Simulation summary

## La₅YSb₆ in C2/m, No. 12
r²SCAN results
density of states N(E) averaged over approximately EF ± 0.4 eV: 0.119 states/eV per atom

## Ni₂HgGa in P4₂/mmc, No. 131
GGA-PBEsol results
density of states N(E) averaged over approximately EF ± 0.4 eV: 0.559 states/eV per atom

## NiPdZn₁₀ in Imm2, No. 44, +2.25% strain along [010], no Poisson relaxation
r²SCAN results
density of states N(E) averaged over approximately EF ± 0.4 eV: 0.278 states/eV per atom
E_strained − E_unstrained: 4.193 meV per atom
longitudinal stress in uniaxial tension (+) or compression (−): 4.318 GPa

## Pt2S2SeTe in P1, Cm order with 46% unlike pairs
mTASK results
density of states N(E) averaged over approximately EF ± 0.4 eV: 0.215 states/eV per atom

## HfMo₃Se₂Te₆ in P3m1, No. 156
DFT-LDA results
density of states N(E) averaged over approximately EF ± 0.4 eV: 0.266 states/eV per atom

## CoPd₂ in C2/m, No. 12, alternating spin-up and spin-down (010) planes
AM05 results
density of states N(E) averaged over approximately EF ± 0.4 eV: 1.480 states/eV per atom
largest local magnetic moment (spin contribution): 2.022 μB

## Cr2MoVN4 in P3m1, P3m1 order with 4% unlike pairs
HSE results
density of states N(E) averaged over approximately EF ± 0.4 eV: 0.344 states/eV per atom

## HfTi₃Sn₂ in P6̄m2, No. 187
DFT-LDA results
density of states N(E) averaged over approximately EF ± 0.4 eV: 0.945 states/eV per atom